Computed values

CsCuH2S2 [P2_1/c, monoclinic] | r²SCAN+rVV10 | density: 3.08 g/cm3 | signed distance to the hull of all other phases (positive above): 63 meV atom⁻¹ | crystal binding energy relative to isolated atoms: 3.16 eV per atom
monoclinic lithium indium chloride [C2/m, monoclinic] | r²SCAN+rVV10 | density: 2.82 g/cm3 | signed distance to the hull of all other phases (positive above): 21 meV atom⁻¹ | crystal binding energy relative to isolated atoms: 3.38 eV per atom